Task: estimate the HSE06+D3(BJ) result for a sheet of TiSnSe4 (space group C2/m) (2 layers).
Answer: electronic DOS in a window of about ±0.2 eV centered on the Fermi energy 0.166 states/eV per atom

Q: What does HSE06+D3(BJ) give for a Cl substitutional on Se (site 2 of 2) in orthorhombic SeS (space group P2_12_12_1) (1-in-16 replacement) (remark: doubtful: it includes the strain energy of another functional's geometry)?
A: The ΔE_sub is 0.44 eV.